First-principles data

With a collision-limit estimate on PBE0-D3(BJ), we obtain for the gas-phase reaction [Sc(vinyl)3]2 → 2 Sc(vinyl)3 (remark: not checked against measurements) a common logarithm of an upper bound on the high-pressure-limit rate constant in s⁻¹ at 200 °C of 1.3, a common logarithm of an upper bound on the high-pressure-limit rate constant in s⁻¹ at 300 °C of 4.6 and a common logarithm of an upper bound on the high-pressure-limit rate constant in s⁻¹ at 400 °C of 6.9.